[PBEsol] orthorhombic MgCd2ZnTe2S2 (Cmm2): E_form = -0.63 eV/atom
[r²SCAN+rVV10] orthorhombic VSnS4 (Imma) (remark: doubtful: it includes the strain energy of another functional's geometry): E_form = -0.77 eV/atom
[r2SCAN] orthorhombic Pb3SnSe4 (Cmmm): E_form = -0.61 eV/atom
[HSE06] A-site-ordered perovskite YMn3Al4O12 (remark: not the ground state): E_form = -2.77 eV/atom